Simulation summary

- rhombohedral Cr3Fe (R-3m): PBEsol computed VBM–CBM gap 0.0 eV
- HfTaNb (P4/nmm): LDA computed VBM–CBM gap 0.0 eV
- SrIn2I4 (C2/m), (100) surface, 12.2 Å film: r2SCAN computed VBM–CBM gap 2.7 eV
- CdZn4S2Te3 (Cm): r²SCAN+D3(BJ)-ATM computed VBM–CBM gap 1.5 eV